When the gas-phase reaction BMe3(PH3) → BMe3 + PH3 is calculated with ωB97M-V//PBE0-D3(BJ) (remark: this method missed its lab check), the BDE_298 is 3.9 kJ mol⁻¹, the Gibbs free energy of reaction at 298 K and 1 bar is -46 kJ mol⁻¹, the Gibbs free energy of reaction at 500 K and 1 bar is -77 kJ mol⁻¹ and the Gibbs free energy of reaction at 700 K and 1 bar is -107 kJ mol⁻¹.

When the gas-phase reaction YI2 → YI + I is calculated with ωB97M-V//PBE0-D3(BJ) (remark: not checked against measurements), the BDE_298 is 329.1 kJ mol⁻¹, the Gibbs free energy of reaction at 298 K and 1 bar is 300 kJ mol⁻¹, the Gibbs free energy of reaction at 500 K and 1 bar is 278 kJ mol⁻¹ and the Gibbs free energy of reaction at 700 K and 1 bar is 257 kJ mol⁻¹.

We ran CCSD(T)//PBE0-D3(BJ) on the gas-phase reaction InMe2(SH) → InMe2 + SH (remark: not checked against measurements) and found that its BDE_298 is 332.1 kJ mol⁻¹.

We ran r2SCAN-D4//PBE0-D3(BJ) on the gas-phase reaction Ga(acac) → Ga + acac (acac: acetylacetonato) (remark: not checked against measurements) and found that its BDE_298 is 418.6 kJ mol⁻¹.

When the gas-phase reaction MgCp2 → MgCp + Cp is calculated with PBE0-D3(BJ) (remark: not checked against measurements), the BDE_298 is 328.9 kJ mol⁻¹ and the ΔS of reaction at T = 298 K and p = 1 bar is 191 J/(mol K).

When the gas-phase reaction SF6 → SF5 + F is calculated with ωB97M(2)//PBE0-D3(BJ) (remark: not checked against measurements), the BDE_298 is 427.7 kJ mol⁻¹.

We ran CCSD(T)//PBE0-D3(BJ) on the gas-phase reaction ScCp2(NEt2) → ScCp2 + NEt2 (remark: not checked against measurements) and found that its BDE_298 is 332.7 kJ mol⁻¹.

We ran ωB97M(2)//PBE0-D3(BJ) on the gas-phase reaction SnMe3Et → SnMe2Et + Me and found that its BDE_298 is 297.5 kJ mol⁻¹.

We ran ωB97M-V//PBE0-D3(BJ) on the gas-phase reaction SnCl3Br → SnCl2Br + Cl and found that its BDE_298 is 346.3 kJ mol⁻¹, its Gibbs free energy of reaction at 298 K and 1 bar is 302 kJ mol⁻¹, its Gibbs free energy of reaction at 500 K and 1 bar is 272 kJ mol⁻¹ and its Gibbs free energy of reaction at 700 K and 1 bar is 241 kJ mol⁻¹.

We ran PBE0-D3(BJ) on the gas-phase reaction HfCl(OH)3 → HfCl(OH)2 + OH (remark: not checked against measurements) and found that its BDE_298 is 528.5 kJ mol⁻¹ and its ΔS of reaction at T = 298 K and p = 1 bar is 150 J/(mol K).

When the gas-phase reaction MgCp(hmds) → MgCp + hmds (hmds: bis(trimethylsilyl)amido) is calculated with r2SCAN-D4//PBE0-D3(BJ) (remark: not checked against measurements), the BDE_298 is 373.5 kJ mol⁻¹.

We ran ωB97M(2)//PBE0-D3(BJ) on the gas-phase reaction ZrCp(NEt2)3 → ZrCp(NEt2)2 + NEt2 (remark: not checked against measurements) and found that its BDE_298 is 346.0 kJ mol⁻¹.